Simulation summary

Mo(110)/wz-Al0.67Sc0.33N(0001)/Mo(110) heterostructure under short-circuit conditions, 8 cation planes thick, ordered alloy with zigzag chains of the rarer cation, bcc Mo strained to fit the film, abrupt single-domain model, with Nb in place of the metal of the electrode's first plane at its top interface | LDA on r2SCAN+rVV10 geometries (remark: not checked against measurements) | difference between the polarities in the two interfaces' mean electron barrier (polarized up minus down): 0.10 eV | energy difference between the polarities (polarized up minus down): 0.39 J/m²
shorted capacitor of polar (Pca21) Hf0.5Zr0.5O2 (001) on Ti-ended TiN(111) and under Nb-ended NbN(111), 8 cation planes thick, ordered alloy, rock-salt TiN and rock-salt NbN strained to fit the film, abrupt single-domain model, polarization counted from cubic fluorite | TASK on r2SCAN+rVV10 geometries (remark: not checked against measurements; an electrode reconstructed; electrons in the film probably pin an interface's barrier) | difference between the polarities in the two interfaces' mean electron barrier (polarized up minus down): -0.15 eV
wurtzite AlN(0001) capacitor with Ru(0001) electrodes under short-circuit boundary conditions, 8 cation planes thick, hcp Ru strained to fit the film, abrupt single-domain model, with 1 N added for each outermost cation at its top interface | TASK on r2SCAN+rVV10 geometries (remark: not checked against measurements) | difference between the polarities in the two interfaces' mean electron barrier (polarized up minus down): -0.07 eV
a shorted capacitor of tetragonal (P4mm) PbTiO3 (001) between Rh(001) electrodes, 16 cation planes thick, ending in TiO2 below and PbO above, fcc Rh strained to fit the film, abrupt single-domain model | r2SCAN+rVV10 (remark: not checked against measurements; carriers spilled into the film in r2SCAN+rVV10, so barriers and fields reflect a pinned band edge, not the interface) | difference between the polarities in the two interfaces' mean electron barrier (polarized up minus down): 0.64 eV | voltage on the top electrode that makes both polarities equally stable (to first order): 0.55 V
(001)-oriented polar orthorhombic Hf0.5Zr0.5O2 (space group Pca2_1) between short-circuited (110)-oriented molybdenum electrodes, 8 cation planes thick, ordered alloy, bcc Mo strained to fit the film, abrupt single-domain model, polarization counted from cubic fluorite, with Sc in place of all the outermost cations and 1/2 O removed for each outermost cation at its top interface | TASK on r2SCAN+rVV10 geometries (remark: not checked against measurements) | difference between the polarities in the two interfaces' mean electron barrier (polarized up minus down): -0.95 eV
(001)-oriented polar orthorhombic ZrO2 (space group Pca2_1) between short-circuited (110)-oriented molybdenum electrodes, 8 cation planes thick, bcc Mo strained to fit the film, abrupt single-domain model, polarization counted from cubic fluorite, with 1/2 O removed for each outermost cation at its top interface | LDA on r2SCAN+rVV10 geometries (remark: not checked against measurements) | difference between the polarities in the two interfaces' mean electron barrier (polarized up minus down): -0.14 eV | energy difference between the polarities (polarized up minus down): 0.05 J/m²
a shorted capacitor of tetragonal (P4mm) BaTiO3 (001) between Pt(001) electrodes, 17 cation planes thick, ending in BaO, fcc Pt strained to fit the film, abrupt single-domain model, with Pb in place of all the outermost cations at its top interface | RPBE on r2SCAN+rVV10 geometries (remark: not checked against measurements) | difference between the polarities in the two interfaces' mean electron barrier (polarized up minus down): -0.34 eV | energy difference between the polarities (polarized up minus down): 0.55 J/m²
a shorted capacitor of tetragonal (P4mm) PbZr0.5Ti0.5O3 (001) between Au(001) electrodes, 16 cation planes thick, ending in (Zr,Ti)O2 below and PbO above, ordered alloy, fcc Au strained to fit the film, abrupt single-domain model | TASK on r2SCAN+rVV10 geometries (remark: not checked against measurements; sensitive to the k-mesh) | difference between the polarities in the two interfaces' mean electron barrier (polarized up minus down): -0.14 eV